cubic InNiFe [No. 216] was studied in r2SCAN, where its total magnetic moment per atom equals 1.00 Bohr magnetons per atom.
Within HSE06, rhombohedral RhCrO3 [No. 155] is found to have a total magnetic moment per atom of 0.00 Bohr magnetons per atom.
Mg2RuZn3 [R-3m] was studied in r2SCAN, where its total magnetic moment per atom equals 0.00 Bohr magnetons per atom.
Within r2SCAN, orthorhombic ordered HfGa0.5Al0.5 [No. 38] is found to have a total magnetic moment per atom of 0.00 Bohr magnetons per atom.
trigonal AgLiKSbS4 [No. 144] was studied in r2SCAN+rVV10, where its total magnetic moment per atom equals 0.00 Bohr magnetons per atom.
cubic BeCd3Te4 [No. 215] was studied in r2SCAN+rVV10, where its total magnetic moment per atom equals 0.00 Bohr magnetons per atom.
Within r2SCAN, Ni2GaSi3 [R-3m] is found to have a total magnetic moment per atom of 0.00 Bohr magnetons per atom.
Within HSE06, orthorhombic silicon diphosphide [No. 62] is found to have a total magnetic moment per atom of 0.00 Bohr magnetons per atom.
Within r2SCAN, monoclinic AlCaNaGeO5 [No. 4] is found to have a total magnetic moment per atom of 0.00 Bohr magnetons per atom.
rhombohedral ordered SrTe0.2Se0.8 [No. 166] was studied in r2SCAN+rVV10, where its total magnetic moment per atom equals 0.00 Bohr magnetons per atom.
Within r2SCAN+rVV10, tetragonal Bi2Ta16HfCs [No. 99] is found to have a total magnetic moment per atom of 0.00 Bohr magnetons per atom.
Within optB86b-vdW, trigonal Ga4Sb3Se4 [No. 149] is found to have a total magnetic moment per atom of 0.00 Bohr magnetons per atom.